DFT results

PBEsol run on Ga6AsN5 in P31m finished: hole effective mass (harmonic mean over directions) = 0.341 m₀, energy relative to the composition-weighted average of GaN and GaAs in their P63mc forms = 143.2 meV per atom
mBJ run on ordered AlIn0.5Ga0.5O3 in R3 (remark: doubtful) finished: hole effective mass (harmonic mean over directions) = 2.132 m₀
PBE run on AgCrP2Se6 in C2 finished: hole effective mass (harmonic mean over directions) = 0.628 m₀, maximum atom-resolved spin moment = 3.098 Bohr magnetons
PBE+D3(BJ) run on ordered KAl0.5In0.5Te2 in I-42m finished: hole effective mass (harmonic mean over directions) = 0.604 m₀, GH = 14.47 GPa, polycrystalline Young's modulus (Hill) = 35.70 GPa, maximum zone-centre vibrational frequency of the computational cell = 297.4 cm^-1, energy relative to the composition-weighted average of KAlTe2 and KInTe2 in their I4/mcm forms = 3.227 meV per atom, Poisson's ratio νH in the Hill approximation = 0.233
PBE run on ordered Na0.5Li0.5Si2N3 in Cm finished: hole effective mass (harmonic mean over directions) = 2.271 m₀
PBEsol run on ordered AlSb0.25As0.75 in P-43m finished: hole effective mass (harmonic mean over directions) = 0.196 m₀, GH = 36.03 GPa, polycrystalline Young's modulus (Hill) = 91.56 GPa, maximum zone-centre vibrational frequency of the computational cell = 382.0 cm^-1, energy relative to the composition-weighted average of AlAs and AlSb in their F-43m forms = 27.39 meV per atom
r2SCAN run on Ag6AsPS8 in Pm finished: hole effective mass (harmonic mean over directions) = 0.882 m₀
PBE+D3(BJ) run on ordered Al0.375In0.25Ga0.375N in P-4 (remark: doubtful) finished: hole effective mass (harmonic mean over directions) = 1.339 m₀
PBEsol run on Mg3Se2S in Cmc21 finished: hole effective mass (harmonic mean over directions) = 0.553 m₀, GH = 15.60 GPa, polycrystalline Young's modulus (Hill) = 42.50 GPa, maximum zone-centre vibrational frequency of the computational cell = 333.3 cm^-1, energy relative to the composition-weighted average of MgSe and MgS in their P63mc forms = 2.123 meV per atom, Poisson's ratio νH in the Hill approximation = 0.362
r2SCAN run on ordered Hf0.25Zr0.5Ti0.25SO in C2 finished: hole effective mass (harmonic mean over directions) = 0.352 m₀
PBEsol run on Na8TiSn3O12 in C2 (remark: doubtful) finished: hole effective mass (harmonic mean over directions) = 5.234 m₀
r2SCAN+rVV10 run on Cs2SiCl3F3 in Fmm2 finished: hole effective mass (harmonic mean over directions) = 1.524 m₀
PBE+D3(BJ) run on ordered MoS0.5Se1.5 in Cm, isolated sheet, 1 layer finished: hole effective mass (harmonic mean over directions) = 0.655 m₀
PBE run on HfTiSn2O8 in P3m1 (remark: doubtful) finished: hole effective mass (harmonic mean over directions) = 3.958 m₀
GLLB-SC run on InGaN2 in Pmc21 finished: hole effective mass (harmonic mean over directions) = 0.327 m₀
PBE+D3 run on MgGa2SnN4 in Pm (remark: doubtful: the cell isn't fully relaxed) finished: hole effective mass (harmonic mean over directions) = 0.475 m₀
revPBE+D3(BJ)+SOC run on PbSiCS in R3m, isolated sheet, 2 layers finished: hole effective mass (harmonic mean over directions) = 0.560 m₀
PBE run on Al2B2PN3 in P3m1 finished: hole effective mass (harmonic mean over directions) = 0.391 m₀
PBE run on Cd4ZnHgSSe5 in P1 finished: hole effective mass (harmonic mean over directions) = 0.150 m₀, energy relative to the composition-weighted average of Cd4Hg2SSe5 and Cd4Zn2SSe5 in their Cm forms = -1.291 meV per atom
r2SCAN+D3(BJ) run on ordered GaSe0.5S0.5 in P63mc, isolated sheet, 3 layers finished: hole effective mass (harmonic mean over directions) = 5.698 m₀
PBE+D3 run on ordered Ge0.5Si0.5P in Cm finished: hole effective mass (harmonic mean over directions) = 0.322 m₀
r2SCAN+D3(BJ) run on AuBr in P42/ncm, isolated sheet, 2 layers (remark: doubtful) finished: hole effective mass (harmonic mean over directions) = 0.399 m₀
PBEsol run on CdGeBr2Cl4, sheet (remark: doubtful) finished: hole effective mass (harmonic mean over directions) = 4.412 m₀
LDA run on TlF-I in P4/nmm, isolated sheet, 1 layer finished: hole effective mass (harmonic mean over directions) = 1.029 m₀